{"compound": "As2 Ba1 Ca2 O8", "space_group": "R-3", "system": "wavelength: 589", "method": "HSE06 with independent particles", "HSE06 absorption coefficient at 589 nm [per μm]": 0, "HSE06 high-frequency dielectric constant in the independent-particle approximation": 3.08, "HSE06 Abbe number": 57.2}
{"compound": "Al1 N2 Sc1", "space_group": "Pna21", "system": "wavelength: 589", "method": "HSE06 with independent particles", "HSE06 absorption coefficient at 589 nm [per μm]": 0, "HSE06 high-frequency dielectric constant in the independent-particle approximation": 4.78, "HSE06 Abbe number": 26.8}
{"compound": "6H-Ba4Ta2O9", "space_group": "P63/m", "system": "wavelength: 589", "method": "HSE06 with independent particles", "HSE06 absorption coefficient at 589 nm [per μm]": 0, "HSE06 high-frequency dielectric constant in the independent-particle approximation": 3.51, "HSE06 Abbe number": 41.7}
{"compound": "As2 Ga2 Sr1", "space_group": "P2/m", "system": "wavelength: 589", "method": "HSE06 with independent particles", "HSE06 absorption coefficient at 589 nm [per μm]": 6.15, "HSE06 high-frequency dielectric constant in the independent-particle approximation": 10.59}
{"compound": "Hf1 Mg1 O3", "space_group": "R-3", "system": "wavelength: 589", "method": "HSE06 with independent particles", "HSE06 absorption coefficient at 589 nm [per μm]": 0, "HSE06 high-frequency dielectric constant in the independent-particle approximation": 3.49, "HSE06 Abbe number": 52.8}
{"compound": "orthorhombic LaGaO3", "space_group": "Pnma", "system": "wavelength: 589", "method": "HSE06 with independent particles", "HSE06 absorption coefficient at 589 nm [per μm]": 0, "HSE06 high-frequency dielectric constant in the independent-particle approximation": 4.07, "HSE06 Abbe number": 47.4}
{"compound": "beta-Ge3N4", "space_group": "P63/m", "system": "wavelength: 589", "method": "HSE06 with independent particles", "HSE06 absorption coefficient at 589 nm [per μm]": 0, "HSE06 high-frequency dielectric constant in the independent-particle approximation": 4.21, "HSE06 Abbe number": 36.0}
{"compound": "Ca3 O7 Ti2", "space_group": "Cmcm", "system": "wavelength: 589", "method": "HSE06 with independent particles", "HSE06 absorption coefficient at 589 nm [per μm]": 0, "HSE06 high-frequency dielectric constant in the independent-particle approximation": 4.22, "HSE06 Abbe number": 24.2}
{"compound": "Li1 O2 Sc1", "space_group": "I41/amd", "system": "wavelength: 589", "method": "HSE06 with independent particles", "HSE06 absorption coefficient at 589 nm [per μm]": 0, "HSE06 high-frequency dielectric constant in the independent-particle approximation": 3.49, "HSE06 Abbe number": 44.9}